Computed values

At the r²SCAN level, Al<sub>12</sub>CaPt<sub>6</sub> [R-3m] shows a modulus of rigidity of 69.2 GPa, a Young modulus of 175 GPa, a Poisson's ratio of 0.27, a crystallographic density D<sub>x</sub> of 7.89 g cm⁻³, an inverse volume compressibility of 126 GPa and an A<sub>U</sub> of 0.24.
According to r²SCAN, GeInSc [Cmcm] has a modulus of rigidity of 34.5 GPa, a Young modulus of 90.0 GPa, a Poisson's ratio of 0.30, a crystallographic density D<sub>x</sub> of 6.18 g cm⁻³, an inverse volume compressibility of 73.1 GPa and an A<sub>U</sub> of 0.81.
According to r²SCAN, CsC8 [P6222] has a modulus of rigidity of 70.3 GPa, a Young modulus of 172 GPa, a Poisson's ratio of 0.22, a crystallographic density D<sub>x</sub> of 2.99 g cm⁻³, an inverse volume compressibility of 49.8 GPa and an A<sub>U</sub> of 59.
At the r²SCAN level, Fe<sub>2</sub>ScSi<sub>2</sub> [Pbcm] shows a modulus of rigidity of 114 GPa, a Young modulus of 272 GPa, a Poisson's ratio of 0.19, a crystallographic density D<sub>x</sub> of 5.37 g cm⁻³, an inverse volume compressibility of 146 GPa and an A<sub>U</sub> of 0.25.
According to r²SCAN, B<sub>4</sub>Ru<sub>5</sub>Y<sub>2</sub> [Fmmm] has a modulus of rigidity of 75.4 GPa, a Young modulus of 201 GPa, a Poisson's ratio of 0.33, a crystallographic density D<sub>x</sub> of 8.04 g cm⁻³, an inverse volume compressibility of 197 GPa and an A<sub>U</sub> of 0.48.
According to r²SCAN, Co<sub>2</sub>GeSiY [I4mm] has a modulus of rigidity of 96.5 GPa, a Young modulus of 238 GPa, a Poisson's ratio of 0.23, a crystallographic density D<sub>x</sub> of 6.83 g cm⁻³, an inverse volume compressibility of 148 GPa and an A<sub>U</sub> of 0.20.
According to r²SCAN, HfPt8 [I4/mmm] has a modulus of rigidity of 86.8 GPa, a Young modulus of 234 GPa, a Poisson's ratio of 0.35, a crystallographic density D<sub>x</sub> of 20.5 g cm⁻³, an inverse volume compressibility of 259 GPa and an A<sub>U</sub> of 0.37.
According to r²SCAN, Ba<sub>3</sub>Mg<sub>4</sub>Sn<sub>4</sub> [Immm] has a modulus of rigidity of 30.7 GPa, a Young modulus of 72.8 GPa, a Poisson's ratio of 0.18, a crystallographic density D<sub>x</sub> of 4.83 g cm⁻³, an inverse volume compressibility of 38.3 GPa and an A<sub>U</sub> of 0.24.
According to r²SCAN, GeOZr<sub>3</sub> [Cmcm] has a modulus of rigidity of 82.5 GPa, a Young modulus of 211 GPa, a Poisson's ratio of 0.28, a crystallographic density D<sub>x</sub> of 7.17 g cm⁻³, an inverse volume compressibility of 157 GPa and an A<sub>U</sub> of 0.52.
At the r²SCAN level, Ca<sub>2</sub>InPd<sub>4</sub>Sn<sub>3</sub> [P-4m2] shows a modulus of rigidity of 15.9 GPa, a Young modulus of 44.8 GPa, a Poisson's ratio of 0.41, a crystallographic density D<sub>x</sub> of 7.30 g cm⁻³, an inverse volume compressibility of 81.7 GPa and an A<sub>U</sub> of 0.40.
According to r²SCAN, Hf<sub>5</sub>N<sub>6</sub>Zr [C2/m] has a modulus of rigidity of 165 GPa, a Young modulus of 413 GPa, a Poisson's ratio of 0.25, a crystallographic density D<sub>x</sub> of 12.7 g cm⁻³, an inverse volume compressibility of 278 GPa and an A<sub>U</sub> of 0.49.
At the r²SCAN level, Co<sub>2</sub>Sn<sub>13</sub> [P-1] shows a modulus of rigidity of 23.5 GPa, a Young modulus of 61.7 GPa, a Poisson's ratio of 0.31, a crystallographic density D<sub>x</sub> of 7.11 g cm⁻³, an inverse volume compressibility of 53.0 GPa and an A<sub>U</sub> of 0.95.
According to r2SCAN+rVV10, NiRhTe4 [C2/m] has a modulus of rigidity of 26.4 GPa, a Young modulus of 68.3 GPa, a Poisson's ratio of 0.29, a crystallographic density D<sub>x</sub> of 7.92 g cm⁻³, an inverse volume compressibility of 48.4 GPa and an A<sub>U</sub> of 1.3.
At the r²SCAN level, SmAgS2 [P43212] shows a modulus of rigidity of 21.6 GPa, a Young modulus of 57.0 GPa, a Poisson's ratio of 0.32, a crystallographic density D<sub>x</sub> of 5.57 g cm⁻³, an inverse volume compressibility of 45.3 GPa and an A<sub>U</sub> of 1.7.
At the r²SCAN level, HfReSi [P-62m] shows a modulus of rigidity of 148 GPa, a Young modulus of 366 GPa, a Poisson's ratio of 0.24, a crystallographic density D<sub>x</sub> of 13.9 g cm⁻³, an inverse volume compressibility of 231 GPa and an A<sub>U</sub> of 0.14.
According to r²SCAN, Sc5Si2S2 [Cmce] has a modulus of rigidity of 54.2 GPa, a Young modulus of 136 GPa, a Poisson's ratio of 0.26, a crystallographic density D<sub>x</sub> of 3.51 g cm⁻³, an inverse volume compressibility of 93.6 GPa and an A<sub>U</sub> of 0.66.
At the r²SCAN level, Bi<sub>2</sub>GdIO<sub>4</sub> [P4/mmm] shows a modulus of rigidity of 39.8 GPa, a Young modulus of 101 GPa, a Poisson's ratio of 0.26, a crystallographic density D<sub>x</sub> of 8.46 g cm⁻³, an inverse volume compressibility of 64.6 GPa and an A<sub>U</sub> of 1.2.
According to r²SCAN, AuMgPt<sub>2</sub> [P4/mmm] has a modulus of rigidity of 63.1 GPa, a Young modulus of 169 GPa, a Poisson's ratio of 0.34, a crystallographic density D<sub>x</sub> of 16.1 g cm⁻³, an inverse volume compressibility of 176 GPa and an A<sub>U</sub> of 0.72.
At the r²SCAN level, YPd2F8 [C2/m] shows a modulus of rigidity of 17.2 GPa, a Young modulus of 45.2 GPa, a Poisson's ratio of 0.32, a crystallographic density D<sub>x</sub> of 4.72 g cm⁻³, an inverse volume compressibility of 31.6 GPa and an A<sub>U</sub> of 4.4.
At the r2SCAN+U level, Ag<sub>7</sub>F<sub>12</sub>Ni [R-3] shows a modulus of rigidity of 7.8 GPa, a Young modulus of 21.0 GPa, a Poisson's ratio of 0.34, a crystallographic density D<sub>x</sub> of 4.25 g cm⁻³, an inverse volume compressibility of 22.5 GPa and an A<sub>U</sub> of 0.70.
At the r²SCAN level, AsCuMg [P4/nmm] shows a modulus of rigidity of 38.9 GPa, a Young modulus of 101 GPa, a Poisson's ratio of 0.31, a crystallographic density D<sub>x</sub> of 5.50 g cm⁻³, an inverse volume compressibility of 86.5 GPa and an A<sub>U</sub> of 1.8.
According to r2SCAN+U+rVV10, Cl<sub>4</sub>CsFe [Pnma] has a modulus of rigidity of 3.8 GPa, a Young modulus of 10.2 GPa, a Poisson's ratio of 0.36, a crystallographic density D<sub>x</sub> of 2.90 g cm⁻³, an inverse volume compressibility of 12.5 GPa and an A<sub>U</sub> of 3.1. Measurements on Cl4CsFe (Pnma) find a density of 2.74 g/cm³ (BaSO4 type, single crystal).
At the r²SCAN level, AlCuZr [P-62m] shows a modulus of rigidity of 78.2 GPa, a Young modulus of 196 GPa, a Poisson's ratio of 0.25, a crystallographic density D<sub>x</sub> of 6.10 g cm⁻³, an inverse volume compressibility of 132 GPa and an A<sub>U</sub> of 0.49.
At the r²SCAN level, Cr<sub>5</sub>V<sub>3</sub> [P4/mmm] shows a modulus of rigidity of 81.9 GPa, a Young modulus of 199 GPa, a Poisson's ratio of 0.21, a crystallographic density D<sub>x</sub> of 6.72 g cm⁻³, an inverse volume compressibility of 116 GPa and an A<sub>U</sub> of 0.37.
At the r2SCAN+rVV10 level, HgSe<sub>2</sub>Zn [Pmn2<sub>1</sub>] shows a modulus of rigidity of 19.5 GPa, a Young modulus of 52.8 GPa, a Poisson's ratio of 0.35, a crystallographic density D<sub>x</sub> of 6.92 g cm⁻³, an inverse volume compressibility of 58.8 GPa and an A<sub>U</sub> of 1.2.
At the r²SCAN level, CuInS<sub>3</sub>Zr [Cmcm] shows a modulus of rigidity of 23.8 GPa, a Young modulus of 60.1 GPa, a Poisson's ratio of 0.26, a crystallographic density D<sub>x</sub> of 4.79 g cm⁻³, an inverse volume compressibility of 39.4 GPa and an A<sub>U</sub> of 3.3.
At the r²SCAN level, B<sub>3</sub>Ba<sub>3</sub>F<sub>5</sub>O<sub>9</sub>Sr<sub>4</sub> [P6<sub>3</sub>mc] shows a modulus of rigidity of 38.9 GPa, a Young modulus of 99.5 GPa, a Poisson's ratio of 0.28, a crystallographic density D<sub>x</sub> of 4.88 g cm⁻³, an inverse volume compressibility of 75.0 GPa and an A<sub>U</sub> of 0.08. When it is measured, the density is 4.814 g/cm³ (calculated from X-ray cell, X-ray diffraction).
At the r²SCAN level, Cu<sub>6</sub>F<sub>11</sub>O [P1] shows a modulus of rigidity of 35.1 GPa, a Young modulus of 93.5 GPa, a Poisson's ratio of 0.33, a crystallographic density D<sub>x</sub> of 5.00 g cm⁻³, an inverse volume compressibility of 89.5 GPa and an A<sub>U</sub> of 2.1.
According to r2SCAN+rVV10, Mo2TeSe2S [P3m1] has a modulus of rigidity of 33.7 GPa, a Young modulus of 82.6 GPa, a Poisson's ratio of 0.23, a crystallographic density D<sub>x</sub> of 6.69 g cm⁻³, an inverse volume compressibility of 39.4 GPa and an A<sub>U</sub> of 3.4.
At the r²SCAN level, Co<sub>3</sub>FeZr<sub>4</sub> [I4/mmm] shows a modulus of rigidity of 66.5 GPa, a Young modulus of 171 GPa, a Poisson's ratio of 0.28, a crystallographic density D<sub>x</sub> of 7.54 g cm⁻³, an inverse volume compressibility of 131 GPa and an A<sub>U</sub> of 0.08.
At the r²SCAN level, Ag<sub>4</sub>LaPd [F-43m] shows a modulus of rigidity of 27.2 GPa, a Young modulus of 74.3 GPa, a Poisson's ratio of 0.37, a crystallographic density D<sub>x</sub> of 9.45 g cm⁻³, an inverse volume compressibility of 93.6 GPa and an A<sub>U</sub> of 0.00.
At the r²SCAN level, Al<sub>3</sub>Ir<sub>2</sub>Mn [P4/mmm] shows a modulus of rigidity of 109 GPa, a Young modulus of 269 GPa, a Poisson's ratio of 0.23, a crystallographic density D<sub>x</sub> of 10.6 g cm⁻³, an inverse volume compressibility of 164 GPa and an A<sub>U</sub> of 0.83.